Co3Ni8(010) (C2/m) was studied in r²SCAN, where its vacuum work function equals 4.79 eV.
Fe5Co4Ge(010) (C2/m) was studied in r²SCAN, where its vacuum work function equals 4.80 eV.
Within r²SCAN, the (110) surface of TiVTc2 (Fm-3m) is found to have a vacuum work function of 4.55 eV.
Within r2SCAN+rVV10, the (001) surface of TaWN (P4/nmm) is found to have a vacuum work function of 2.67 eV.
Within r²SCAN, Ti6O(0001) (P-31c) is found to have a vacuum work function of 4.29 eV.
Within r²SCAN, LaIr2Al2(100) (P4/nmm) is found to have a vacuum work function of 3.89 eV.
Within r²SCAN, Fe2MnAl(110) (I4/mmm) is found to have a vacuum work function of 4.26 eV.
Y4Mg3Ir2(100) (P2/m) was studied in LDA, where its vacuum work function equals 3.08 eV.
Magnéli phase tetravanadium heptoxide(120) was studied in r²SCAN, where its vacuum work function equals 4.68 eV.
YGe2(061) (Cmmm) was studied in r²SCAN, where its vacuum work function equals 4.30 eV.
MoCr3(111) (Cmcm) (without spin polarization) was studied in LDA, where its vacuum work function equals 4.65 eV.
Within r2SCAN+rVV10, Nb2PtTe6(001) (C2/m) is found to have a vacuum work function of 5.15 eV.
Ta2V3Si(11-20) (P63/mmc) was studied in r²SCAN, where its vacuum work function equals 3.72 eV.
Within r²SCAN, WMo2(001) (Fmmm) is found to have a vacuum work function of 4.57 eV.
SrZnBi2(021) (Cmcm) was studied in r2SCAN+rVV10, where its vacuum work function equals 4.01 eV.
Within r²SCAN, Ti3Ta2C4(201) (C2/m) is found to have a vacuum work function of 3.52 eV.
Within r²SCAN, Nb4V2Si5(010) (Ibam) is found to have a vacuum work function of 4.29 eV.
The (011) surface of Ti3N2 (Immm) was studied in r²SCAN, where its vacuum work function equals 3.52 eV.
Ca7Sn3O2(010) (Cmmm) was studied in r²SCAN, where its vacuum work function equals 3.51 eV.
Within r²SCAN, A15 V3Ir(211) is found to have a vacuum work function of 4.30 eV.
HfZr5Si4(310) (P4/m) was studied in r²SCAN, where its vacuum work function equals 3.81 eV.
La2Ni4CuSb3(112) (P-4m2) (without spin polarization) was studied in r²SCAN, where its vacuum work function equals 3.89 eV.
TlEr3Te2(103) (Immm) was studied in r2SCAN+rVV10, where its vacuum work function equals 3.61 eV.
Within PBEsol, Heusler Au2HfIn(110) is found to have a vacuum work function of 4.64 eV.